DFT results

1. orthorhombic Ir2Rh3Y2B4 in Fmmm, no. 69: DFT (r2SCAN) volume-normalized absorption cross section of a small nanosphere in water (400–700 nm) 15 μm²/μm³, volume-normalized absorption cross section of a small nanosphere in water (700–1350 nm) 4.1 μm²/μm³
2. YRuB4 in Pbam: DFT (r2SCAN) shortest B–B distance 1.71 Å, minimum Ru–B interatomic distance 2.25 Å, minimum Y–B interatomic distance 2.64 Å
3. Pt2AgZn2 in P4/mbm: DFT (r2SCAN) volume-normalized absorption cross section of a small nanosphere in water (400–700 nm) 22 μm²/μm³, volume-normalized absorption cross section of a small nanosphere in water (700–1350 nm) 4.9 μm²/μm³
4. AuScSnSe3 in Pnma: r2SCAN+rVV10 formation energy per atom -0.97 eV per atom